Simulation summary

We ran r2SCAN+rVV10 on rhombohedral HfIn3Y3Te8 [R-3m, no. 166] and found that its density of states at the Fermi energy including spin-orbit interaction is 0.06 per eV per atom.